Calculated properties

Compound; Symmetry; Case; Method; Result
FeScB₄; Pbam; neutral B vacancy (V(B)), 4h site at (0.11, 0.55, 0.5), B-rich conditions; r2SCAN; "unrelaxed E_form 2.21 eV; ΔM_net 0.0 Bohr magnetons"
Ag2HgGeSe2S2; Fmm2; (010) surface, ending in half a plane of Ag over Se; r²SCAN+rVV10; average surface stress (fxx + fyy)/2 (positive in tension) 0.4 N/m